crystal	space group	case	functional	result
HfNb3In10 intermetallic	Amm2, no. 38	-	r²SCAN	E_f -0.16 eV/atom
RbGaTe2	I4/mcm	-	HSE06	calculated direct band gap 1.87 eV; calculated E_gap with SO coupling 1.27 eV
lithium silver oxide LiAgO	I4/mmm, no. 139	-	G0W0 from r2SCAN (with r2SCAN's spin-orbit coupling added)	calculated G0W0+SOC direct band gap 3.14 eV; calculated difference between the direct and fundamental band gaps (G0W0+SOC) 0.55 eV
Sb4SiSe4S4	F-43m, no. 216	-	r2SCAN+U	crystallographic density D_x 4.58 g/cc; E_compound − E_competing phases 44 meV/atom
cobalt aluminum germanide Co2AlGe	Pmma, no. 51	-	r²SCAN	volume 11.6 Å3/atom
CuHg intermetallic	P4/nmm, no. 129	-	r²SCAN	volume 16.6 Å3/atom
molybdenum osmium boride MoOsB4	P-6m2, no. 187	-	r²SCAN	bulk modulus B 322 GPa
Zr3TaN2	Cmcm	(111) surface	r²SCAN	surface energy γ 2.39 J/m^2
Sc2ZrCo3Si3	Pnma	-	r²SCAN	maximum local moment m_max 0.94 μ_B; magnetization 0.00 T; abs(P(E_F)) 0.00 %; E(lowest non-FM order) − E(FM) -33 meV per magnetic atom
Sr2CoAlO6	Fm-3m	-	r²SCAN	crystallographic density D_x 5.55 g/cc; E_compound − E_competing phases 79 meV/atom; cohesion energy 5.29 eV/atom; density of states at the Fermi level 0.63 per eV per atom
Ga2ZnGeAsP3	Cm, no. 8	-	r²SCAN	net spin moment 0.00 μ_B/atom
(0001) 1T-CoSe2 surface	-	NM calculation	r2SCAN+rVV10	vacuum work function 5.81 eV